DFT results

- gaseous TiH2F2, name: difluorodihydridotitanium: binary-encounter-Bethe (BEB) theory on Hartree-Fock orbitals with an ωB97M-V threshold (remark: not checked against measurements; Hartree-Fock's electronic state may differ from DFT's) peak total electron-impact ionization cross section 5.65 Å², electron energy at the peak of the ionization cross section 100 eV